{"compound": "Sr3TaAs3O", "space_group": "Pnma", "method": "r2SCAN+rVV10", "bulk modulus B [GPa]": 50}
{"compound": "tetragonal LaNi4Zn8", "space_group": "I4/mmm, No. 139", "method": "r²SCAN", "ħω_p (r²SCAN) [eV]": 4.63, "r2SCAN resistivity of a square wire of width 8 nm at 300 K [micro-ohm cm]": 31.8, "resistivity due to phonon scattering at 77 K, calculated with Ziman's formula [micro-ohm cm]": 4.82, "Drude mean free time of electrons at 300 K from the r2SCAN functional [fs]": 8.6, "r2SCAN phonon-limited TCR at 300 K [% per K]": 0.353, "r2SCAN electrical resistivity anisotropy ratio (max/min)": 2.34}
{"compound": "tetragonal Fe2Pt", "space_group": "I41/amd, No. 141", "system": "(112) face", "method": "r²SCAN", "surface formation energy [J m-2]": 2.1}
{"compound": "orthorhombic NdScTe3", "space_group": "Cmcm, No. 63", "method": "r2SCAN+rVV10", "phonon mean free path at 50% cumulative lattice thermal conductivity at 300 K (BTE, r2SCAN) [nm]": 10.5, "four-phonon scattering fraction for heat-carrying modes at 300 K from the Boltzmann transport equation with r2SCAN [%]": 10.9}
{"compound": "tetragonal SrCu2Si2", "space_group": "I4/mmm, No. 139", "system": "(102) face", "method": "r²SCAN", "surface formation energy [J m-2]": 1.1}
{"compound": "monoclinic Ti6ON5", "space_group": "C2/m, No. 12", "method": "r²SCAN", "resistivity–mean free path product [10⁻¹⁶ Ω m²]": 9.4, "ρλ along the best axis [10⁻¹⁶ Ω m²]": 8.3, "ρλ figure of merit along the least favorable axis [10⁻¹⁶ Ω m²]": 12.6, "spin polarization of the current (negative for minority spin) [%]": 0.00}
{"compound": "LLGG garnet", "method": "r²SCAN", "shear modulus μ [GPa]": 68, "E [GPa]": 177}
{"compound": "tetragonal HgBeSe2", "space_group": "I-42d, No. 122", "method": "Boltzmann equation in r2SCAN", "off-diagonal fraction κ_OD/κ_L at 300 K (BTE, r2SCAN) [%]": 8.03, "max-to-min anisotropy ratio of the phonon thermal conductivity at 300 K from r²SCAN BTE calculations": 1.14, "minimum over directions of the lattice thermal conductivity κ_l at 300 K from r2SCAN Boltzmann transport [W/mK]": 1.43, "mean ratio of phonon line width to phonon frequency at 300 K (DFT-BTE, r2SCAN) [%]": 3.20, "average κ_L at 300 K (BTE, r2SCAN) [W/mK]": 1.56}
{"compound": "orthorhombic CrRuP", "space_group": "Pnma, No. 62", "method": "r²SCAN", "maximum local magnetic moment [Bohr magnetons]": 3.01, "spontaneous magnetization [T]": 0.00, "E(lowest non-FM order) − E(FM) [meV per magnetic atom]": -265}
{"compound": "Mg3SeS2", "space_group": "Cc", "system": "(010) surface", "method": "r2SCAN+rVV10", "IP [eV]": 6.6}
{"compound": "orthorhombic Y3GaS6", "space_group": "Cmc21, No. 36", "method": "r²SCAN", "ρ_calc [g/cc]": 3.83, "energy relative to competing phases [meV/atom]": -7, "cohesive energy per atom [eV/atom]": 5.30}
{"compound": "hexagonal Dy6FeTe2", "space_group": "P-62m, No. 189", "method": "r2SCAN+rVV10, with independent particles", "film k at 248 nm": 1.95, "n (film, λ = 248 nm)": 1.92}